DFT (r2SCAN) gives the (11-20) surface of Ni3Fe (R-3m) (3.7 Å film) a total magnetic moment per atom of 1.3 μB per atom.
PET-OMAD-S (machine-learned potential) gives Mg2 Pb1 Sn1 Te4 (No. 10) a volume per atom of 29 Å³ per atom.
hybrid DFT (HSE06) predicts that a substitutional Sn impurity at the In site (site 3 of 4) in Al1 In2 P3 (No. 156) (1 of 16 replaced) has a calculated largest eigenvalue gap in the neighborhood of the Fermi level of 1.606 eV and a calculated energy gap between occupied and unoccupied states of 0.000 eV.
r2SCAN+SOC gives a (110)-oriented In1 Mg1 Pt1 surface (No. 216) (6.7 Å thin film) (remark: doubtful: it includes the strain energy of another functional's geometry) a surface energy of 1.0 J/m^2.
DFT (LDA) gives a 2D slab of Te6 Ti1 Zr2 (No. 12) (2-layer stack) a cleaving energy of 0.3 J/m^2.
r2SCAN+rVV10 gives a (110)-oriented Mn2 O8 Sn1 Sr2 surface (No. 12) (15.5 Å thin film) a largest atomic spin magnetic moment of 2.618 μ_B.
MACE-MPA-0 (machine-learned potential) predicts that the (0001) surface of V2WMo2 (R-3m) (17.7 Å film) has a surface energy of 3.4 J/m^2.
r2SCAN+D3(BJ) gives a 2D slab of I6 Mg2 Sr1 (No. 12) (2-layer stack) an electron affinity of 2.7 eV.
DFT (r2SCAN) gives a (10-10)-oriented Ag1 Al1 Y1 surface (No. 189) (12.4 Å thin film) an electron work function of 3.2 eV.
DFT (PBEsol) gives the (110) surface of NiAu2Zn (P4mm) (8.1 Å film) a surface energy of 1.4 J/m^2.
DFT (r2SCAN) gives Pt substituting for Pd (9-fold site) in Pd3Te2 (Cmcm) (8.33% Pt) an a of 3.899 angstrom, a unit-cell edge length b of 12.77 angstrom, a cell parameter along the c axis of 7.972 angstrom, an average distance from the dopant site to its 9 nearest neighbors of 2.859 angstrom and a relative variation of the volume per atom of 0.071 %.
DFT (LDA) gives the (10-10) surface of Y3CuAl3Si2 (P-62m) (5.9 Å film) an electronic density of states near the Fermi level (within about 0.2 eV) of 0.333 states/eV per atom.
DFT (PBEsol) predicts that a (111)-oriented slab of Rh1 Sr2 (≈8 Å thick, Sr → La substitution at the outermost Sr sites) has an electron work function of 2.7 eV.
DFT (r2SCAN) gives a substitutional Ge impurity at the Al site in Ag1 Al1 O4 Zn2 (No. 121) (1 of 4 replaced) a substitution energy of 4.0 eV.
DFT (r2SCAN) gives Al1 Ni2 Pt2 Si7 (No. 42) a mass per unit volume of 6.976 g cm⁻³, a nearest-neighbor distance averaged over all atoms of 2.372 angstrom, an a of 7.808 angstrom, a unit-cell edge length b of 7.826 angstrom, a cell parameter along the c axis of 11.39 angstrom and a mean separation ⟨d⟩ between aluminum and its 10 closest neighbors of 2.652 angstrom.
WC gives Bi2 Ca2 S1 Sr2 (No. 139) a me* of 0.06 m₀.